Simulation summary

Calculations on Pd6Ba2BP in R-3m, no. 166 with DFT-r2SCAN yield an electronic density of states at the Fermi level N(EF) of 0.40 per eV per atom. With DFT-r2SCAN, we obtain for AlPd14Fe in P4/mmm, no. 123 an electronic density of states at the Fermi level N(EF) of 0.95 per eV per atom. With DFT-r2SCAN, we obtain for Ag4SbSe in P4/mmm an electronic density of states at the Fermi level N(EF) of 0.17 per eV per atom. With DFT-r2SCAN, we obtain for Sc4AsP2Se in P2/m an electronic density of states at the Fermi level N(EF) of 0.23 per eV per atom. Calculations on Mn2HfB2 in I4/mmm, no. 139 with DFT-r2SCAN yield an electronic density of states at the Fermi level N(EF) of 0.50 per eV per atom. Calculations on Zr6Ge2Si in P-62m with DFT-r2SCAN yield an electronic density of states at the Fermi level N(EF) of 0.48 per eV per atom. With DFT-r2SCAN, we obtain for Zn3Ir2RhZr3 in P-62m, no. 189 an electronic density of states at the Fermi level N(EF) of 0.84 per eV per atom. With DFT-r2SCAN, we obtain for BaNiN in Pnma an electronic density of states at the Fermi level N(EF) of 0.12 per eV per atom.